According to r2SCAN, V_O + 2 F near the a-HfO2/a-SiO2 interface (distance from interface 1 into the amorphous HfO2: 0.3 Å) (remark: one site in one model; shallow levels aren't counted) has a lowest-formation-energy charge state across the whole amorphous HfO2 band gap of 0.00 e.